DFT results

Calculations on AgAl4InSe8(001) [C2] with DFT-r2SCAN yield a surface energy γ of 0.50 J m⁻².